the reaction (CH3)3CN* + O* → CH3C(CH2)(CH3)N* + OH* on Mo(321) | RPBE//rev-vdW-DF2 | activation barrier from the separately adsorbed reactants 1.71 eV
the reaction Ir(Cp)* + O* → Ir* + cyclo[CH(O)CHCHCHCH]* on Ir(211) | optB88-vdW//rev-vdW-DF2 (remark: the same calculation in rev-vdW-DF2 missed its lab check; the saddle is only one stage's, and another may be higher; a much lower path may exist; DFT didn't follow the whole path) | activation barrier from the separately adsorbed reactants 2.18 eV